Simulation summary

HgAlSbTe (Pmm2, orthorhombic) was studied in HSE06 with spin-orbit coupling, where its proportion of Rashba-type spin texture at the VB edge calculated with HSE06 equals 79 %.
YBiZrO4Se (R3m) was studied in HSE06 with spin-orbit coupling, where its proportion of Rashba-type spin texture at the VB edge calculated with HSE06 equals 0.00 %.
Within HSE06 with spin-orbit coupling, rubidium lead trifluoride (R3c, rhombohedral) is found to have a proportion of Rashba-type spin texture at the VB edge calculated with HSE06 of 100 %.